Simulation summary

At the HSE level, H_i defect in amorphous In-Ga-Zn oxide, cation ratio In:Ga:Zn = 1:3:2 (model 3 (168 atoms/cell)) (remark: a learned potential made the glass; the activation energy is too high, to judge by measurements) shows a long-range diffusion barrier relative to the most stable site, q = +1 of 1.59 eV.
At the HSE06+D3(BJ)//r²SCAN+rVV10 level, a single Mg adatom on bare Ge(100), with buckled dimers (p(2×2)) (unreacted with the surface) (remark: the same calculation in r2SCAN+rVV10 missed its lab check) shows a single-atom adsorption strength relative to the gas-phase atom (higher = more strongly bound) of 1.76 eV.
According to r²SCAN, Hf segregated at the Σ9 (221)[1-10] symmetric tilt grain boundary in fcc Cu (Cu substitutional site, 2.2 Å off the boundary plane, 1 solute/0.77 nm²) (remark: this method missed its lab check) has a segregation energy ΔE_seg from a bulk Cu substitutional site (negative if bound) of -0.15 eV.
At the LAK on r²SCAN geometries level, a Zn atom (neighbours O at 1.92, 1.93 and 1.98 Å; H at 1.75 Å; nearest metal Ga at 2.96 Å; 1.75 Å from the defect) at an O vacancy holding two H (charge 0; as two H on metals; the missing O was bonded to 4 In; nearest metals In at 2.1 Å, In at 2.2 Å, In at 2.4 Å, In at 2.6 Å and In at 3.8 Å) in amorphous phase of In-Ga-Zn-O with 3:1:1 cation stoichiometry (remark: such values missed their lab check; a learned potential made the glass; the structure isn't a minimum in HSE06) shows a ⁶⁷Zn quadrupole coupling constant (C_Q) of 21.5 MHz and a quadrupole asymmetry parameter η of 0.72.
According to r²SCAN, diffusion of the pair of substitutional Ge and a vacancy on Al sites along the Σ3 (112)[1-10] symmetric tilt grain boundary in L12 Al3Sc (remark: not checked against measurements) has an activation energy for migration along [1-10] of 1.35 eV, an activation energy for migration along [11-1] of 1.49 eV, an excess migration barrier over bulk for the easiest direction of 0.13 eV and a migration barrier in the easiest direction minus the bulk's, plus the segregation energy of -0.77 eV.
According to r²SCAN+rVV10, a surface O atom (bonded to H and Si, and to Hf of the adsorbate; donating an H bond to O; 2.8 Å below the adsorbate-free surface's top heavy atom; one of 2 alike) beside intact adsorbed HfCl4 on amorphous SiO2 terminated with 2.1 OSiMe3 and 2.1 OH per nm² (θ = 0.69 nm⁻²) (remark: one small patch, and a learned potential made the glass; the surface is metastable, as it has a lower form) has a d(O–H) of 0.99 angstrom, a d(O–Si) of 1.63 angstrom, an O–Hf bond length to the adsorbate of 2.36 angstrom and a H···A contact length of the donated hydrogen bond (A = O) of 1.70 angstrom.
At the DD-r²SCAN level, a vanadium-for-Ga substitution in monoclinic Ga2O3 (charge-state-specific ground-state geometry) (remark: its two charges lie on unlike sites or axes; not checked against measurements) shows a (+/2+) defect level above the top of the valence band of 2.11 eV, a pressure derivative of the (+2/+1) level position above the valence-band maximum of -16 meV/GPa and a pressure dependence of the (+2/+1) level depth below EC, d(EC − ET)/dP of 61 meV/GPa.
According to r²SCAN on r²SCAN+rVV10 geometries, a surface Si atom (bonded to 3 Co and 3 Si, and to Br of the adsorbate; 0.1 Å below the adsorbate-free surface's top heavy atom; one of 2 alike) beside reacted SiBr4 (split into Br2Si (on Co and Si) and 2 × Br (on Co and Si)) on adsorbate-free (111) surface of CoSi2 with Si/Co/Si as its top three atomic layers (θ = 0.91 nm⁻²) (remark: other products may be lower) has a Bader atomic charge q(Si) in the electronic ground state of 0.83 e, a Bader charge on Si in the core-hole state, including the charge of the hole of -0.13 e and an initial-state Si 2p3/2 CLS range over like atoms (max − min) of 0.15 eV.
According to r²SCAN, a Zn atom (bonded to 5 O; to 4 O without the defect; 3.82 Å from the defect) at an O vacancy (charge +2; the missing O was bonded to 1 In and 2 Zn; nearest metals Zn at 2.0 Å, Zn at 2.4 Å, In at 2.7 Å, Ga at 3.1 Å and Ga at 3.5 Å) in amorphous phase of In-Ga-Zn-O with 1:1:2 cation stoichiometry (remark: such values missed their lab check; a learned potential made the glass) has a ⁶⁷Zn quadrupole coupling constant (C_Q) of 24.4 MHz and a quadrupole asymmetry parameter η of 0.17.
According to DD-r²SCAN, an Ag-for-Zn substitution neighboring a S-for-O substitution in zincite (ZnO) (charge-state-specific ground-state geometry) (remark: not checked against measurements) has a relaxation volume in charge state +3 with the Fermi level at the valence band maximum of 26.9 Å³, a trace of the relaxation volume tensor for q = +3, EF at the CBM of 34.3 Å³, a slope of defect formation energy vs. (001) biaxial tensile strain, charge state +3, Fermi level at VBM of -355 meV/%, a lowest slope of formation energy vs. tensile strain among defect orientations, uniaxial stress along [100], charge +3, Fermi level at the valence band maximum of -125 meV/% and a formation energy change per unit tensile strain under [100] uniaxial stress, highest value over orientations, q = +3, EF at the valence band maximum of -70 meV/%.
According to GGA-PBEsol, the band of the C-C stretch of CH3 bonded to C (2 modes per cell) at the reacting site after the step O-H* + GaEt3 → O-GaEt2* + C2H6 on hydroxylated (-111)-oriented monoclinic HfO2 surface with 2.3 × 10¹⁴ terminal and 2.3 × 10¹⁴ bridging OH per cm² (simulation cell of 1.3 nm²) (remark: such values missed their lab check in r2SCAN+rVV10; the product may have lower forms) has an intensity-weighted mean harmonic frequency of 1020 1/cm.
At the DD-PBE0 level, an O vacancy in amorphous In-Ti oxide (In:Ti = 5:1) (Fermi level at the conduction band minimum, against ½O2) (remark: a learned potential made the glass; not checked against measurements; single trapped electrons weren't searched, and may be lower in hybrids) shows a standard deviation of the site-dependent formation energy for the charge state q = +2 of 0.49 eV.
According to RPBE//r²SCAN+rVV10, the reaction Cd(py)* + 2 F* → Cd vacancy + CdF2(py)(g) (py = pyridine) at a top Cd atom (originally bonded to 7 F) on CdF2(111) (1.50 nm² cell) (remark: not checked against measurements) has an energy to desorb the etch product of 2.05 eV.
According to HISS, V_Ga close to the interface of Al2O3 on the Ga-terminated (001) face of GaAs (0.1 Å from interface 1 toward the GaAs bulk, top cation-terminated (001) GaAs/Al2O3 boundary, bonds to 2 As + 3 O) (remark: one site in one model; includes a wider rearrangement of the stack; not converged with the cell's size; the same calculation in HSE06 missed its lab check) has a -1/-3 CTL relative to the GaAs VBM of 0.81 eV.
At the HSE06-D3(BJ)//r²SCAN+rVV10 level, the ligand transfer F* + AlCl(CH3)2 → CH3* + AlFCl(CH3), which hands CH3 to a top Hf atom (originally bonded to 6 F; already with 2 CH3 in place of as many F) on HfF4 (100) surface (cell area 1.52 nm²) (remark: r2SCAN+rVV10 missed its lab check on barriers; a lower path may exist; other bonds change too; the barrier may be largely the molecule's release from another site) shows a reverse barrier height referenced to the adsorbed products of 1.18 eV.
At the ωB97X-D3(BJ) level, the reactant complex of the gas-phase ligand exchange MoO2(acac)2 + SiH2I2 → MoO2(acac)I + SiH2IOC(CH3)(CHC(CH3)(O)) (singlet; acac: acetylacetonate) shows a d(Si–O) for the bond formed by the reaction of 3.59 angstrom and a MBO(Si–O) for the bond formed during the reaction of 0.00.